Si(100)-(2×1), with one H on each dimer atom, band of the symmetric C-H stretch of CH3 bonded to C (one mode per cell) at the reacting site after the step Si-H* + Si(nPr)(OMe)3 → Si-Si(nPr)(OMe)2* + MeOH, 1.2 nm² cell by DFT-PBEsol (remark: not checked against measurements; the product may have lower forms; rough, from few k-points) => in-plane infrared intensity I_x + I_y per cell 17 km/mol
α-cristobalite SiO2(101) slab bearing 4.9 single silanols (≡Si-OH) per square nanometer of surface, band of the antisymmetric C-H stretch of CH3 bonded to O (4 modes per cell) at the reacting site after the step O-H* + SiPh(OMe)3 → O-SiPh(OMe)2* + MeOH, 1.6 nm² surface cell by DFT-PBEsol (remark: not checked against measurements; the product may have lower forms) => infrared intensity I_⊥ (per cell, field perpendicular to the surface plane) 2.0 km/mol